According to ωB97X-D3(BJ), the saddle point for the gas-phase MoO₂BrF + HF → MoO₂F₂ + HBr protonolysis reaction (along the singlet reaction coordinate) has a d(Mo–Br) of the breaking bond of 2.76 Å, a Mayer bond order (MBO) of the Mo–Br bond being broken of 0.52, a d(H–F) of the breaking bond of 1.32 Å, a Mayer bond order (MBO) of the H–F bond being broken of 0.26, a length of the developing molybdenum–fluorine bond of 2.02 Å and a Mayer bond index for the forming Mo-F bond of 0.49.
According to HISS, Fe on Ga's site next to interstitial F in wurtzite GaN [P63mc] (net spin 3 μB at charge +1 and 4 μB at charge 0, in a metastable form at charge +1) (remark: the same atoms are lower as another defect; the pair isn't bound at some charges; from an extrapolated curve; such barriers missed their lab check, and real ones can be far lower) has a classical thermal barrier for hole capture from the 1D configuration-coordinate model, starting charge state 0 of 0.07 eV and a Marcus barrier height for hole trapping at the defect with charge 0 of 0.07 eV.
At the r²SCAN ΔSCF level, an In atom (with a share of the trapped electrons; neighbours O at 2.16, 2.18, 2.18 and 2.29 Å; nearest metal Zn at 2.65 Å; 2.1 Å from the defect) at an O vacancy holding one H (charge -1; as H on metal; the missing O was bonded to 1 In and 3 Zn; nearest metals Zn at 1.6 Å, Zn at 1.9 Å, In at 2.1 Å, Zn at 2.5 Å and Zn at 3.1 Å) in amorphous indium-zinc oxide (1:5 In:Zn) (remark: not checked against measurements; a learned potential made the glass; it may ionize in a larger cell; metals trap two of the electrons, and in HSE06 such forms are almost never as stable as charge +1; without the cell's charged background, about 0.2 eV higher per unit of positive charge) shows a ΔBE(In 3d) relative to the In mean in the defect-free film of -0.64 eV.
At the binary-encounter-Bethe (BEB) theory on G0W0 levels//ωB97X-D3(BJ) level, gaseous TeHEt (name: ethylhydridotellurium) (remark: not checked against measurements) shows a 10 eV total electron ionisation (EI) cross-section of 0.688 Å², a 12 eV total electron ionisation (EI) cross-section of 1.56 Å², a 15 eV total electron ionisation (EI) cross-section of 3.26 Å², a 20 eV total electron ionisation (EI) cross-section of 6.13 Å², a 30 eV total electron ionisation (EI) cross-section of 9.79 Å² and a 50 eV total electron ionisation (EI) cross-section of 12.1 Å².
According to r²SCAN+rVV10, the reaction Si-O + H2 → Si-H + H-O of one molecule with one Si-O bond in amorphous Al2SiO5 (at one 1.62 Å bond picked as typical, with the attacked Si bonded to 5 O, and the leaving O to 1 Si and 2 Al at angles of 93° and 132° to the bond) (remark: barely checked against measurements; a learned potential made the glass; other bonds change too; probably about 0.2 eV too low, to judge by coupled cluster on molecules; the search is unsure in glasses with a metal; the attacked bond doesn't fully break) has an E(TS) − E(free molecule) − E(empty glass) of 2.70 eV and a barrier height from the molecule's lowest-energy configuration adjacent to the bond of 2.49 eV.
At the r²SCAN+rVV10 level, the etch step (*O)3Si(OH) + H2O(g) + H2O(g) → (*O)2Si(OH)2 + *OH + H2O(g) (H2O breaking the Si-O back bond, with a second H2O as the proton's relay) on amorphous SiO₂ terminated with free OH groups at 1.4 per nm² (initial d(Si-O) = 1.62, 1.63, 1.65, 1.66 Å at the reacting Si, 1.66 Å bond broken, cell area 1.45 nm²) (remark: one patch of a glass that a learned potential made; one site of one small amorphous model; the surface is metastable, as it has a lower form; so low a frequency is only rough) shows a lower limit for the imaginary reaction-coordinate frequency of the activated complex of 189 cm-1.
According to LC-ωPBE-D3(BJ)/SMD//B3LYP-D4, the aqueous oxidation of the Si-H bond of SiH(SiH3)F-H (a cluster model of silicon) by HO2⁻ (3 further explicit waters, etchant at 1 mol/L, multistep oxidation) (remark: this method missed its lab check; the change with temperature is unreliable) has a log10 of the Eyring rate constant per bond (s⁻¹) at 80 °C and 1 M etchant of -0.6.
At the ωB97M-V//r²SCAN+rVV10 with a CCSD(T) cluster correction level, the reaction O-H* + SiH2Cl2 → O-SiH2Cl* + HCl (first ligand exchange) on Ge(100)-(2×1) with OH-Ge-Ge-H dimers, all oriented the same way along the row (A = 1.28 nm² per surface cell) (remark: r2SCAN+rVV10 missed its lab check on barriers) shows an activation energy with respect to the adsorbed reactant of 0.19 eV, an apparent barrier referenced to separated reactants of -0.29 eV, a reverse activation barrier measured from the adsorbed final state of 0.54 eV and an Ea,overall incl. desorption (largest energy increase from any state to a later one) of 0.43 eV.